{"compound": "Ca3Si2O7", "space_group": "Ima2", "system": "neutral Si vacancy, site 8c at 0.1 0.06 0.42, Si-rich", "method": "r2SCAN", "energy of formation [eV]": 12.02}
{"compound": "Ba2HoRuO6", "space_group": "Fm-3m", "system": "neutral Ho vacancy, Ho-rich", "method": "r2SCAN", "energy of formation [eV]": 11.38}
{"compound": "příbramite (CuSbSe2)", "space_group": "#62", "system": "neutral Se vacancy, Wyckoff 4c, x = 0.38, y = 0.25, z = 0.6, selenium-rich", "method": "r²SCAN+rVV10", "energy of formation [eV]": 1.93}
{"compound": "MoTe2", "space_group": "P-6m2", "system": "neutral Te vacancy, site 2h at 1/3 2/3 0.06, Te-rich", "method": "r²SCAN+rVV10", "energy of formation [eV]": 2.79}
{"compound": "NiAs-type SeTi", "system": "neutral Se vacancy, under selenium-rich conditions", "method": "r2SCAN", "remark": "Another defect let the crystal relax to a form that is 12 meV per atom lower, so the crystal is unstable at 0 K, and these numbers are for the undistorted form", "energy of formation [eV]": 4.43}
{"compound": "InSr", "space_group": "#43", "system": "neutral Sr vacancy, 16b site (0.1, 0.33, 0.76), under Sr-rich conditions", "method": "r2SCAN", "energy of formation [eV]": 2.03}
{"compound": "Ba2CaO6Pd3", "space_group": "#69", "system": "neutral Pd vacancy, Wyckoff position 16n (0.16, 0, 0.15), Pd-rich limit", "method": "r2SCAN", "energy of formation [eV]": 1.71}
{"compound": "MgSe4Zn3", "space_group": "#215", "system": "neutral Se vacancy, under selenium-rich conditions", "method": "r2SCAN", "energy of formation [eV]": 3.97}
{"compound": "orthorhombic FeO3Y", "space_group": "#62", "system": "neutral Fe vacancy, under iron-rich conditions", "method": "r²SCAN+U", "energy of formation [eV]": 6.44}
{"compound": "IrSn4", "space_group": "#152", "system": "neutral Ir vacancy, under iridium-rich conditions", "method": "r2SCAN", "energy of formation [eV]": 2.59}
{"compound": "Al4PdY5", "space_group": "#123", "system": "neutral Al vacancy, Wyckoff site 2h, x = 0.5, y = 0.5, z = 0.1, aluminum-rich growth", "method": "r2SCAN", "energy of formation [eV]": 1.10}
{"compound": "monoclinic Gd2O3", "space_group": "C2/m", "system": "neutral Gd vacancy, site 4i at 0.47 0 0.19, Gd-rich", "method": "r2SCAN", "energy of formation [eV]": 12.48}
{"compound": "HgPbSr", "space_group": "#186", "system": "neutral Sr vacancy, under strontium-rich conditions", "method": "r2SCAN", "energy of formation [eV]": 2.17}
{"compound": "CrMg2N3", "space_group": "#36", "system": "neutral N vacancy, lattice site 4a (0 0.37 0.11), μ_N at the N-rich limit", "method": "r2SCAN", "energy of formation [eV]": 2.48}
{"compound": "GeMnNb", "space_group": "#189", "system": "neutral Nb vacancy, under niobium-rich conditions", "method": "r2SCAN", "energy of formation [eV]": 2.33}
{"compound": "B4LaRu4", "space_group": "#86", "system": "neutral La vacancy, under lanthanum-rich conditions", "method": "r2SCAN", "energy of formation [eV]": 5.40}
{"compound": "CaMn(CO3)2", "space_group": "R-3", "system": "neutral C vacancy, C-rich", "method": "r²SCAN+U", "energy of formation [eV]": 6.63}
{"compound": "GeSb2Te4", "space_group": "#160", "system": "neutral Ge vacancy, under germanium-rich conditions", "method": "r²SCAN+rVV10", "energy of formation [eV]": 0.48}
{"compound": "TaPd2", "space_group": "Immm", "system": "neutral Pd vacancy, Pd-rich", "method": "r2SCAN", "energy of formation [eV]": 2.44}
{"compound": "S3Sc2", "space_group": "#70", "system": "neutral Sc vacancy, Wyckoff position 16g (0.12, 0.12, 0.04), Sc-rich limit", "method": "r2SCAN", "energy of formation [eV]": 8.29}
{"compound": "columbite MgNb2O6", "system": "neutral Nb vacancy, under niobium-rich conditions", "method": "r2SCAN", "energy of formation [eV]": 14.11}
{"compound": "Ge3O8Zn2", "space_group": "#212", "system": "neutral Ge vacancy, under germanium-rich conditions", "method": "r2SCAN", "energy of formation [eV]": 9.75}
{"compound": "CoIr7", "space_group": "#225", "system": "neutral Co vacancy, under cobalt-rich conditions", "method": "r2SCAN", "energy of formation [eV]": 1.55}
{"compound": "Sn3ZnZr5", "space_group": "#193", "system": "neutral Zr vacancy, 4d site at (1/3, 2/3, 0), Zr-rich limit", "method": "r2SCAN", "energy of formation [eV]": 2.40}